HSE12s run on Cu2KAsO4 in I222 finished: calculated minimum direct band gap = 2.783 eV
mTASK run on CaSiF6 in R-3 finished: calculated minimum direct band gap = 11.93 eV
WC run on HfMg2GeO6 in R3, +2.4% [0001] uniaxial strain finished: calculated minimum direct band gap = 3.984 eV
HSE06 run on MgCu2Cl4 in I-42m finished: calculated minimum direct band gap = 3.426 eV
AM05 run on YBO2Se in Cmc21, +2.4% uniaxial strain along [010] finished: calculated minimum direct band gap = 2.724 eV
revPBE0 run on BaP3 in P2_1/c finished: calculated minimum direct band gap = 2.971 eV, median optical transition energy = 5.712 eV
HSE06+D3(BJ) run on InSbSeTe2 in R3m, at 2 GPa finished: calculated minimum direct band gap = 0.392 eV, median optical transition energy = 2.399 eV
r2SCAN+D3(BJ) run on C7H8O2Te in P-1 finished: calculated minimum direct band gap = 2.215 eV
HSE06 run on Y4In3GaO12 in P-1 finished: calculated minimum direct band gap = 4.413 eV
HISS run on CSe2 in Cmce finished: calculated minimum direct band gap = 3.500 eV, hole effective mass (harmonic mean over directions) = 0.998 m_0
PBEsol run on VAg2PO6 in C2/m, (100) in-plane biaxial strain of +2% finished: calculated minimum direct band gap = 1.501 eV
PBEsol+D3(BJ) run on C14H8S6 in P2_1/c, at 1 GPa finished: calculated minimum direct band gap = 1.223 eV
HSE06 run on CdPb5SeTe5 in P3m1, (0001) in-plane biaxial strain of -0.8% finished: calculated minimum direct band gap = 1.222 eV, hole effective mass (harmonic mean over directions) = 0.218 m_0, strain energy = 0.919 meV per atom, mean biaxial stress (tension positive) = -0.537 GPa
HSE06+D3 run on C5H4N2O3Se2 in P-1, at 6 GPa finished: calculated minimum direct band gap = 2.905 eV
PBEsol run on Cu2SiSe3 in Cc, +2.25% (010) biaxial strain, out-of-plane dimension fixed finished: calculated minimum direct band gap = 0.232 eV
M05 run on CaKSbBr2Cl4 in C2 finished: calculated minimum direct band gap = 5.136 eV
vdW-DF-cx run on TiAs2O6F2 in P-3m1 finished: calculated minimum direct band gap = 2.340 eV
HSE06 run on Ca2H3Br in P-3m1, +1.6% [0001] uniaxial strain finished: calculated minimum direct band gap = 2.901 eV, strain energy = 0.845 meV per atom, tension-positive uniaxial stress = 1.239 GPa
MN12-SX run on KTlAu2I4 in I222, -3.6% biaxial strain in the (010) plane, other dimensions held finished: calculated minimum direct band gap = 3.359 eV
SOGGA11-X run on C12H10P2Te2 in P1, at 4 GPa finished: calculated minimum direct band gap = 2.714 eV
HSE06+D3(BJ) run on C28H14F2N4 in P-1 finished: calculated minimum direct band gap = 0.453 eV
HSE06 run on CuLaBaS2Te in Cmcm finished: calculated minimum direct band gap = 1.655 eV
HSE06 run on Ga6AsP5 in C222, +1.6% [010] uniaxial strain finished: calculated minimum direct band gap = 2.148 eV
r2SCAN+D3(BJ) run on SnHf2S4Se2 in P3m1 finished: calculated minimum direct band gap = 1.646 eV